Computed values

[r2SCAN molecular dynamics] initially bare Cu(111), then modified (added Br: 4.6 per nm²), recoil ejection of CuBr from the surface, kick along the outward normal to the group CuBr as a whole with ligands that it shared with its neighbours, which has 9 Cu-Cu and 2 Br-Cu bonds to the surface and whose Cu lies 2.02 Å below the highest atom, 0.66 nm² cell at 0 K, one trajectory after a recoil of 5.127 eV: maximum retarding force on the recoiling CuBr fragment = 1.80 eV/Å, increase in CuBr height at maximum force F_max = 1.31 Å, angle of departure from the surface normal as the recoiling CuBr comes clear = 24 degrees, lateral center-of-mass kinetic energy of CuBr upon detachment from the surface = 0.02 eV, internal (rotational + vibrational) kinetic energy of the ejected CuBr as it comes clear = 0.42 eV, slab KE as the CuBr fragment clears the surface = 0.21 eV